Simulation summary

zinc-blende ZnTe, arsenic-on-tellurium substitution, charge state -1
functional: r²SCAN
distance from As to Zn (the 4 nearest Zn): 2.40 Å
stretching force constant between As and Zn (the 4 nearest Zn): 6.0 eV/Å²